First-principles data

[r2SCAN+rVV10] C22H24Cl4Cu2N6S2 [P-1]: shortest H–C distance = 1.08 Å, shortest N–C distance = 1.15 Å, shortest C–S distance = 1.80 Å, shortest N–Cu distance = 2.01 Å, shortest Cu–Cl distance = 2.27 Å